First-principles data

| Compound | System | Functional | Remark | Mean length of the stretching bonds [Å] |
|---|---|---|---|---|
| hydroxylated α-cristobalite SiO$_{2}$(101) (single silanols, 4.9 OH/nm²) | band of the O-H stretch of hydrogen-bonded OH bonded to Si (the higher in wavenumber of 2 such; one mode per cell) at the reacting site after the step O-SiMe3* + SiH(NMe2)3 → O-SiH(NMe2)2* + SiMe3(NMe2) (earlier: SiMe3(NMe2) binds at O-H and loses NMe2 as HNMe2), cell area 1.6 nm² | rev-vdW-DF2 | the product may have lower forms | 0.990 |